r2SCAN gives antiperovskite Co3SnC (Pm-3m) a G-modulus of 105 GPa and an elastic modulus of 272 GPa.

r2SCAN gives zinc blende Sn0.5Ge0.5 a G-modulus of 36 GPa and an elastic modulus of 88 GPa.

r2SCAN gives CsPbIBr2 (P4/mbm) a G-modulus of 8 GPa and an elastic modulus of 22 GPa.

r2SCAN predicts that MgPd5Se (P4/mmm) has a G-modulus of 50 GPa and an elastic modulus of 134 GPa.

r2SCAN+rVV10 predicts that Rb2MnH6 (Fm-3m) has a G-modulus of 8 GPa and an elastic modulus of 20 GPa.

r2SCAN gives Pr2NbO4(AsO4) (I-4m2) a G-modulus of 40 GPa and an elastic modulus of 107 GPa.

r2SCAN predicts that BaGa(BO3)F2 (P63/m) has a G-modulus of 43 GPa and an elastic modulus of 108 GPa.

r2SCAN+U predicts that LuGa8V7O24 (P-3m1) has a G-modulus of 84 GPa and an elastic modulus of 222 GPa.

r2SCAN+rVV10 predicts that α-BaCaAlF7 has a G-modulus of 32 GPa and an elastic modulus of 83 GPa.

r2SCAN gives Gd3InMo6O24 (P1) a G-modulus of 32 GPa and an elastic modulus of 82 GPa.

r2SCAN gives Y3In5O12 (Ia-3d) a G-modulus of 57 GPa and an elastic modulus of 152 GPa.

r2SCAN+rVV10 predicts that SiNF (Pmn21) has a G-modulus of 56 GPa and an elastic modulus of 138 GPa.

r2SCAN predicts that CaPd4Si2 (P42/mnm) has a G-modulus of 47 GPa and an elastic modulus of 128 GPa.

r2SCAN predicts that La3Ga5SiO14 (langasite) (P3) has a G-modulus of 46 GPa and an elastic modulus of 118 GPa.

r2SCAN+U gives Th2S3-type titanium(III) oxide a G-modulus of 137 GPa and an elastic modulus of 338 GPa. As measured, Ti2O3 (α-Al2O3 type, R-3c) has a shear modulus of 94.51 GPa (296 K, Hill average of single-crystal constants, ultrasonic pulse).

r2SCAN gives Ti2InC (P63/mmc) a G-modulus of 106 GPa and an elastic modulus of 254 GPa.